C10H22 (P-1), at 0.5 GPa; mBJ; me*: 1.08 m_e
Zr6CuP2 (P-62m); PET-MAD-S 1.6 (machine-learned potential); lowest zone-center optical phonon frequency (negative if imaginary): 117.9 cm^-1
TiSCl (C2/m); DFT-HSE06; calculated band gap Eg: 0.00 eV
tetragonal TiIr4Ge3 (titanium iridium germanide) (I4/mmm, #139); DFT (LDA); density of states within about 0.2 eV of the Fermi energy: 0.866 states/eV per atom
triclinic C4H8N2O2Te (P-1, #2); r2SCAN+D4; harmonic mean of the directional hole effective masses: 2.342 m_e
tetragonal AuAgRh2Ba4N2 (P4/mmm, #123), P4/mmm ordered phase, 0% dissimilar pairs; TM (remark: doubtful: it includes the strain energy of another functional's geometry); ΔE vs. I4/mmm order: -1.071 meV/atom
tetragonal La2InO2 (lanthanum indium oxide) (I4/mmm, #139), under biaxial strain of +1.6% in the (001) plane, other dimensions fixed; PET-OMAD-S (machine-learned potential); strain energy: 5.976 meV/atom; average of the two in-plane principal stresses (tension taken as positive): 2.001 GPa
orthorhombic TaW3Se8 (tantalum tungsten selenide) (Imm2, #44); rev-vdW-DF2; density of states within about 0.4 eV of the Fermi energy: 0.307 states/eV per atom
trigonal LaRuN2 (lanthanum ruthenium nitride) (P3121, #152); rSCAN; calculated band gap Eg: 0.00 eV
trigonal Sn4TeS7 (P3m1, #156), +1.5% isotropic strain within the (0001) plane; HSE06+D3(BJ); calculated band gap Eg: 1.56 eV
trigonal intermetallic CoAl5 (P-3m1, #164); MS-PBEl; magnetic moment: 0.12 Bohr magnetons per atom
CrMn3Te8 (R-3m); PBEsol+DMFT; calculated band gap Eg: 0.00 eV
SrGa2As2 (R-3m); vdW-DF3-opt2; calculated band gap Eg: 0.00 eV
tetragonal osmium tetroxide (I-42m, #121), under 1 GPa pressure; HSE06+D3; me*: 1.75 m_e
tetragonal KLiZnS2 (potassium lithium zinc sulfide) (I-4m2, #119), lattice parameters set to RbLiZnS2 values; SCAN+rVV10; calculated smallest direct gap: 3.023 eV
cubic intermetallic ScMn2 (Fd-3m, #227), lattice parameters set to HoMn2 values; PBEsol+SOC (remark: doubtful); highest spin moment of any atom: 0.280 Bohr magnetons
NiMo8 (I4/mmm); PET-OMat-S (machine-learned potential); arithmetic mean of the Voigt and Reuss shear moduli: 62.31 GPa; Young's modulus (Voigt–Reuss–Hill average): 171.7 GPa; C11: 316.4 GPa; C12: 196.7 GPa; C13: 178.7 GPa; C33: 360.4 GPa
tetragonal Ti2RuGe2 (titanium ruthenium germanide) (P4/mbm, #127); LDA (VWN); density of states within about 0.2 eV of the Fermi energy: 0.625 states/eV per atom
tetragonal SrMnP (strontium manganese phosphide) (P4/nmm, #129), under 1.5 GPa pressure; DFT-r2SCAN; magnetic moment: 0.66 Bohr magnetons per atom
monoclinic RuS4 (ruthenium sulfide) (C2/c, #15); PBEsol+DMFT; highest long-lived on-site d-electron moment in the paramagnetic (PM) phase: 0.106 Bohr magnetons; max. instantaneous d moment: 1.529 Bohr magnetons; m*/m_band: 1.063
orthorhombic Zn4CdS3Te2 (Imm2, #44); DFT-r2SCAN; me*: 0.15 m_e
orthorhombic intermetallic Mn3Co4Al (Fmmm, #69); PBEsol+DMFT; highest long-lived on-site d-electron moment in the paramagnetic (PM) phase: 3.282 Bohr magnetons; max. instantaneous d moment: 3.495 Bohr magnetons
cubic intermetallic Ca2Au6In (Fm-3m, #225); DFT-r2SCAN; D_calc: 11.20 g/cc; ⟨dNN⟩: 2.807 Å; unit cell dimension a: 9.347 Å; average distance from the Ca site to its 12 nearest neighbors: 3.320 Å
tetragonal intermetallic CoPt12Ni3 (P4/mmm, #123); EAM (force field); C44: 97.93 GPa; Poisson's ratio (Voigt–Reuss–Hill average): 0.371; longitudinal sound velocity vl (polycrystalline): 4.389 km s⁻¹; transverse sound velocity vt of the polycrystalline aggregate: 1.985 km s⁻¹; Debye temperature derived from elastic moduli: 277.2 K